{"formula": "Y2O3 (amorphous)", "case": "one Ar atom", "xc": "PBE0-D3(BJ) on r2SCAN+rVV10 geometries", "remark": "not checked against measurements; a learned potential made the glass", "median lowest-site insertion energy E_ins (5 cells, free-gas reference, negative = bound) [eV]": 0.96}
{"formula": "As2Se3 (amorphous)", "case": "one H2O molecule", "xc": "r2SCAN on r2SCAN+rVV10 geometries", "remark": "not checked against measurements; a learned potential made the glass", "median lowest-site insertion energy E_ins (5 cells, free-gas reference, negative = bound) [eV]": -0.39}
{"formula": "CaMgSi2O6 (amorphous)", "case": "one Ar atom", "xc": "r2SCAN on r2SCAN+rVV10 geometries", "remark": "not checked against measurements; a learned potential made the glass", "median lowest-site insertion energy E_ins (5 cells, free-gas reference, negative = bound) [eV]": 0.92}
{"formula": "BSG oxide with a 4:15 B-to-Si atomic ratio (simulation cell Si30B8O72)", "case": "one He atom", "xc": "r2SCAN on r2SCAN+rVV10 geometries", "remark": "not checked against measurements; the glass is a bond-switching model", "median lowest-site insertion energy E_ins (5 cells, free-gas reference, negative = bound) [eV]": -0.01}
{"formula": "GeSe2 (amorphous)", "case": "one Kr atom", "xc": "r2SCAN+rVV10", "remark": "not checked against measurements; a learned potential made the glass; in some cells counted from a lower form of the glass", "median lowest-site insertion energy E_ins (5 cells, free-gas reference, negative = bound) [eV]": -0.18, "zero-point-corrected solution energy at the lowest-energy site (gas-phase reference, negative when bound, median over 5 cells) [eV]": -0.17}
{"formula": "La2Si2O7 (amorphous)", "case": "one H2O molecule", "xc": "rev-vdW-DF2 on r2SCAN+rVV10 geometries", "remark": "not checked against measurements; a learned potential made the glass; for the intact gas, which may also react with the glass; in some cells counted from a lower form of the glass, or a lower site may be missing, or the energy may include a settling of the glass", "median lowest-site insertion energy E_ins (5 cells, free-gas reference, negative = bound) [eV]": -0.89}